Si (elemental silicon), Mo_Si, charge -1, spin 1/2, about D2d symmetry, nucleus: Si with 3 Si at 2.35 to 2.36 Å and 1 Mo at 2.41 Å, 2.41 Å from the atom with the most spin, mean of 4 alike by PBEsol on HSE06 geometries (remark: the isotropic part lacks core polarization) => Fermi-contact hyperfine coupling a for silicon-29 31.0 MHz, A_dip(²⁹Si) (A∥ = A_iso + 2A_dip) 0.59 MHz